Computed values

BaCu3O4 (Cmmm) was studied in r²SCAN, where its highest spin magnetic moment among all atomic sites equals 0.567 μB.
Cd5HgS3Se3 (Cm) was studied in Stillinger-Weber (force field), where its Debye temperature (elastic) equals 267.2 K.
Within PBEsol, the (10-10) surface of La6Co2Ni (P-31m) (11.9 Å film) is found to have an average nearest-neighbour interatomic distance of 2.613 Å, an extent of the slab's atomic coordinates along the surface normal of 9.775 Å and a shortest nearest-neighbor distance of 2.487 Å.
Within AM05, Cu on the Sn site (Cu_Sn) (4-fold site) in Mg3CdSn2O6 (Pm) (1/4 substitution) is found to have a total spin magnetic moment of the cell of 1 μB and a highest spin magnetic moment among all atomic sites of 0.466 μB.